MoTe2, free-standing 2D crystal by PBEsol => mean in-plane Young's modulus of the sheet 88.20 N/m
SnSe2, sheet by PBEsol => mean in-plane Young's modulus of the sheet 60.38 N/m
GaS, free-standing 2D crystal by PBEsol => mean in-plane Young's modulus of the sheet 81.65 N/m
TlGaSSe, free-standing 2D crystal by PET-MAD-S 1.6 (machine-learned potential) => mean in-plane Young's modulus of the sheet 49.73 N/m
ZrNBr, free-standing 2D crystal by PBE => mean in-plane Young's modulus of the sheet 129.8 N/m
Sb2SeTe2, free-standing 2D crystal by LDA => mean in-plane Young's modulus of the sheet 62.04 N/m
La2OSe2, sheet by PET-MAD-S 1.6+D3(BJ) (machine-learned potential) => mean in-plane Young's modulus of the sheet 157.4 N/m
GeO, free-standing 2D crystal by PBEsol => mean in-plane Young's modulus of the sheet 28.94 N/m
GeSb2Te4, sheet by LDA => mean in-plane Young's modulus of the sheet 93.29 N/m
CaI2, free-standing 2D crystal by PBEsol => mean in-plane Young's modulus of the sheet 17.36 N/m
WSe2, sheet by MACE-MPA-0+D3(BJ) (machine-learned potential) => mean in-plane Young's modulus of the sheet 120.4 N/m
InTe, sheet by PET-OMat-S (machine-learned potential) => mean in-plane Young's modulus of the sheet 37.43 N/m
MoS2, sheet by Stillinger-Weber (force field) => mean in-plane Young's modulus of the sheet 97.70 N/m
HfSeTe, free-standing 2D crystal by PBEsol => mean in-plane Young's modulus of the sheet 49.17 N/m
NbSSe, free-standing 2D crystal by PET-MAD-S 1.6 (machine-learned potential) => mean in-plane Young's modulus of the sheet 56.76 N/m
Sc2SeTe2, free-standing 2D crystal by PBEsol => mean in-plane Young's modulus of the sheet 76.06 N/m
MgO, sheet by PBE => mean in-plane Young's modulus of the sheet 114.3 N/m
As, free-standing 2D crystal by PBE+D3 => mean in-plane Young's modulus of the sheet 31.32 N/m
ReSSe, free-standing 2D crystal by PET-OMAD-S (machine-learned potential) => mean in-plane Young's modulus of the sheet 86.81 N/m
WSSe, free-standing 2D crystal by optB88-vdW => mean in-plane Young's modulus of the sheet 128.1 N/m
WS2, free-standing 2D crystal by PET-MAD-S 1.6 (machine-learned potential) => mean in-plane Young's modulus of the sheet 139.8 N/m
GaSe, free-standing 2D crystal by PET-OMAD-S (machine-learned potential) => mean in-plane Young's modulus of the sheet 65.40 N/m
SnBi2Te4, sheet by SevenNet-0 (machine-learned potential) => mean in-plane Young's modulus of the sheet 39.69 N/m
ordered Ge0.5Sn0.5FI, free-standing 2D crystal by PBEsol => mean in-plane Young's modulus of the sheet 52.91 N/m
Zn2PCl, free-standing 2D crystal by PBEsol => mean in-plane Young's modulus of the sheet 45.45 N/m
InS, sheet by PBE => mean in-plane Young's modulus of the sheet 25.75 N/m
PtSe2, free-standing 2D crystal by r2SCAN => mean in-plane Young's modulus of the sheet 74.76 N/m
VS2, free-standing 2D crystal by PBE => mean in-plane Young's modulus of the sheet 92.58 N/m, largest spin moment on one atom 0.899 μB
GeS, free-standing 2D crystal by MACE-MPA-0 (machine-learned potential) => mean in-plane Young's modulus of the sheet 23.00 N/m
PbCl2, free-standing 2D crystal by PET-OMAD-S (machine-learned potential) => mean in-plane Young's modulus of the sheet 14.02 N/m
PtS2, free-standing 2D crystal by rev-vdW-DF2 => mean in-plane Young's modulus of the sheet 83.76 N/m
ordered Sn0.5Ge0.5Se, free-standing 2D crystal by PBE => mean in-plane Young's modulus of the sheet 26.78 N/m